NaLiCdSiO<sub>4</sub> (Pmm2) | PBE | effective mass of electrons 0.27 m0
wurtzite gallium phosphide(11-20), 3.8 Å film | MACE-MPA-0 (machine-learned potential) | surface energy σ 0.6 J/m2 [measured: GaP (F-43m): surface energy = 1.5 J/m² (single crystal, (110) face, indentation bend fracture)]
Td-tungsten ditelluride, ultrathin sheet, 3 layers | r²SCAN+rVV10 | cleavage energy E<sub>cl</sub> 0.3 J/m2
W<sub>2</sub>SSe<sub>3</sub> (P-3m1), neutral Se vacancy (V<sub>Se</sub>) (site 3 of 3), 36-atom cell | PBE+D3(BJ) | average outward displacement of the defect's nearest neighbors -0.057 angstrom | maximum host-atom displacement 0.064 angstrom
Si7C (P-43m) | WC | mean density of states in a window of roughly ±0.4 eV centred on E<sub>F</sub> 0.096 states/eV per atom | Voigt–Reuss–Hill shear modulus 70.25 GPa | E<sub>Hill</sub> 173.1 GPa | alloy formation energy referenced to the Fd-3m phases of carbon and silicon 169.8 meV/atom | Hill-averaged Poisson ratio 0.232 | Vickers hardness (empirical model) 10.61 GPa
Mg<sub>6</sub>S<sub>3</sub>Te<sub>2</sub>Se(10-10) (P31m), 6.4 Å film | LDA (remark: doubtful: it includes the strain energy of another functional's geometry) | surface energy σ 0.5 J/m2
D022 Ni<sub>3</sub>Nb(100), 7.3 Å film | PBEsol | mean density of states in a window of roughly ±0.2 eV centred on E<sub>F</sub> 1.055 states/eV per atom
iron molybdenum silicide (FeMoSi<sub>2</sub>) (P2<sub>1</sub>), (100) slab, 14.0 Å film | PBEsol | surface energy σ 3.0 J/m2
CdHgZn2S4 (Cm) | PET-MAD-S 1.6 (machine-learned potential) | Voigt–Reuss–Hill shear modulus 21.03 GPa | E<sub>Hill</sub> 56.83 GPa | Hill-averaged Poisson ratio 0.351 | polycrystalline longitudinal elastic wave velocity v<sub>l</sub> 4.172 km/s | polycrystalline shear wave velocity 1.997 km/s | elastic Debye temperature θ<sub>D</sub> 236.8 K
rutile iron(II) fluoride (P4<sub>2</sub>/mnm), neutral F vacancy (V<sub>F</sub>), 24-atom cell | HSE06 | calculated HOMO-LUMO gap 1.640 eV | total spin moment per cell 1 μ_B | maximum site-projected spin moment 3.793 μ_B
potassium tantalum niobium oxide (K<sub>2</sub>TaNbO<sub>6</sub>) (Fm-3m) | MACE-MPA-0 (machine-learned potential) | atomic volume 13 Å^3/atom
indium aluminum arsenide (In<sub>2</sub>AlAs<sub>3</sub>) (P3m1), Si at the As position (Si<sub>As</sub>) (site 5 of 6), 1 in 24 | r2SCAN | a 4.205 angstrom | unit-cell edge length c 20.76 angstrom | avg. dopant–NN distance (4 neighbors) 2.561 angstrom | per-atom volume change ΔV/V<sub>0</sub> -0.195 %
hafnium zirconium nitride (Hf<sub>4</sub>ZrN<sub>5</sub>) (I4/m), neutral N vacancy (V<sub>N</sub>) (next to 4 Hf and 2 Zr), 30-atom cell | r²SCAN+rVV10 | mean density of states in a window of roughly ±0.4 eV centred on E<sub>F</sub> 0.314 states/eV per atom
MoSSe (Pm), ultrathin sheet, 2 layers | LDA (remark: doubtful) | ionization potential 5.5 eV
Bi2Sb4Se6Te3 (C2/m), sheet, 2 layers | PBEsol+D3(BJ) | effective mass of electrons 0.10 m0
SiGe(11-20) (R-3m), 5.9 Å film, hydrogen-capped | PBEsol | surface formation energy with respect to the bulk and H<sub>2</sub> molecules 0.251 J/m2
Bi3SbTe6 (Pm), sheet, 1 layer | PBEsol+D3(BJ) (remark: doubtful: it includes the strain energy of another functional's geometry) | enthalpy of formation 0.0 eV per atom
tungsten titanium selenide (WTiSe<sub>4</sub>) (P-6m2), Nb at the W position (Nb<sub>W</sub>), 1 in 4 | rev-vdW-DF2 | mean density of states in a window of roughly ±0.4 eV centred on E<sub>F</sub> 0.454 states/eV per atom
intermetallic TaAl<sub>12</sub>, slab cut parallel to the (001) plane, about 8 Å thick | LDA (remark: doubtful) | mean density of states in a window of roughly ±0.2 eV centred on E<sub>F</sub> 0.403 states/eV per atom
intermetallic TaNiAl<sub>2</sub>(100) (I-4m2), 7.6 Å film | PBE | mean density of states in a window of roughly ±0.2 eV centred on E<sub>F</sub> 0.824 states/eV per atom
titanium vanadium oxide (TiVO<sub>4</sub>) (Cmmm), Cr at the vanadium position (Cr<sub>V</sub>), 1 in 4 | PBE | mean density of states in a window of roughly ±0.4 eV centred on E<sub>F</sub> 0.331 states/eV per atom | degree of spin polarisation around E<sub>F</sub> 92.01 % | total spin moment per cell 5 μ_B | maximum site-projected spin moment 2.445 μ_B
Cu3O4 (Fd-3m) | PBEsol | D<sub>calc</sub> 6.115 g cm⁻³ | ⟨d<sub>NN</sub>⟩ 1.930 angstrom | a 8.209 angstrom | mean Cu–neighbor distance (4 nearest neighbors) 1.956 angstrom
CdHgBe2S4 (P3m1), (11-20) surface, 5.6 Å film | PET-OMat-S+D3(BJ) (machine-learned potential) | surface energy σ 0.4 J/m2
Ge<sub>2</sub>SnN<sub>4</sub> (Pm) | PBEsol (remark: doubtful) | orientationally averaged effective hole mass (harmonic average) 2.940 m0
chalcopyrite silver gallium telluride(110), 4.5 Å film | HSE06 | calculated bandgap 2.6 eV [measured: bulk AgGaTe2 (chalcopyrite, I-42d): band gap = 1.32 eV (298 K, direct)]
magnesium cadmium zinc oxide (MgCdZnO<sub>3</sub>) (Imm2) | PBEsol | a 3.328 angstrom | b-axis length 3.338 angstrom | unit-cell edge length c 14.21 angstrom | D<sub>calc</sub> 5.263 g cm⁻³ | ⟨d<sub>NN</sub>⟩ 2.013 angstrom | minimum distance between any two atoms 1.977 angstrom
tantalum tungsten sulfide (TaWS<sub>4</sub>) (P-6m2), As at the S position (As<sub>S</sub>) (next to 3 Ta), 1 in 16 | PBE+D3(BJ) | ΔE<sub>sub</sub> 2.4 eV
bcc chromium(001), 5.6 Å film | rev-vdW-DF2 (remark: doubtful) | vacuum work function 4.4 eV [measured: Cr (Im-3m): work function = 4.5 eV (approximate)]
Cd<sub>5</sub>S<sub>4</sub>Se (Cm), Mn at the Cd position (Mn<sub>Cd</sub>) (site 3 of 5), 1 in 15 | PBEsol | total spin moment per cell 5.001 μ_B | maximum site-projected spin moment 4.165 μ_B
Ta2VN3 (P-6) | PET-OMAD-S (machine-learned potential) | atomic volume 11 Å^3/atom
Td-tungsten diselenide, ultrathin sheet, 1 layer | PBE+D3(BJ) | enthalpy of formation -0.3 eV per atom
PZT 50/50 (Pb<sub>2</sub>ZrTiO<sub>6</sub>) (P4mm), N at the O position (N<sub>O</sub>) (next to 1 Zr), 1 in 18 | SevenNet-0 (machine-learned potential) | ΔE<sub>sub</sub> 4.5 eV